{"formula": "3C-SiC", "sg": "F-43m", "case": "Zn on Si's site, 3C polytype, charge 0, spin 1, about C3v symmetry, nucleus: Si with 4 C at 1.84 to 1.90 Å, 3.74 Å from the atom with the most spin, mean of 3 alike", "xc": "DFT-HSE06", "site spin magnetisation (Voronoi-cell integration) [electrons]": 0.004, "p-orbital spin population in the atom's PAW sphere [electrons]": 0.003, "integrated d spin density inside the atomic PAW sphere [electrons]": 0.001}
{"formula": "diamond cubic silicon", "sg": "Fd-3m", "case": "antimony–platinum complex (Sb_Si–Pt_Si), charge 0, spin 1/2, about Cs symmetry, nucleus: Si with 4 Si at 2.35 to 2.36 Å, 5.91 Å from the atom with the most spin, mean of 2 alike", "xc": "DD-PBE0 on HSE06 geometries", "site spin magnetisation (Voronoi-cell integration) [electrons]": 0.029}